First-principles data

Formula & Space group & Case & Method & Remark & Result \\
\hline
Ge1 O8 Si3 & C2/m, monoclinic & uniaxially strained by -1% along [001] & LDA & - & hole mass (harmonic mean over directions) 1.220 m_e; energy relative to the unstrained cell 0.806 meV/atom; uniaxial stress, positive in tension -2.890 GPa \\
As1 Mg2 Rb1 S1 & I-4m2, tetragonal & - & PBE+D3(BJ)+U & doubtful & hole mass (harmonic mean over directions) 1.193 m_e \\
Si5C4Ge & I-4 & +1% biaxial strain in the (001) plane, other dimensions held & PBE & - & mean distance to the nearest neighbour 1.973 Å; shortest distance from Ge to its first shell of neighbours 2.281 Å; longest distance from Ge to its first shell of neighbours 2.281 Å \\
BaSrTi2O6 & Fm-3m & -1.6% uniaxial strain along [001] & rigid-ion Morse (force field) & - & energy relative to the unstrained cell 1.572 meV/atom; uniaxial stress, positive in tension -2.564 GPa \\
Ge1 Sn2 Te3 & P-3m1, trigonal & +1.6% biaxial strain in (10-10), no Poisson relaxation & r2SCAN & doubtful: the gap is so narrow that the bands may be crossed or inverted & theoretical smallest direct gap 0.118 eV \\
strontium hafnium oxide & Cmcm, orthorhombic & uniaxially strained by +0.5% along [100] & PBE & - & mean electron mass 0.58 m_e \\
O8 Ti1 V3 & Cm, monoclinic & - & r2SCAN & - & shortest distance from V to its first shell of neighbours 1.675 Å; longest distance from V to its first shell of neighbours 2.081 Å \\
Al2 Ni1 Pt1 & P2$_{1}$, monoclinic & biaxially strained by -0.8% in the (010) plane & PBE & doubtful & density of states within about 0.2 eV of the Fermi level 0.223 states/eV per atom \\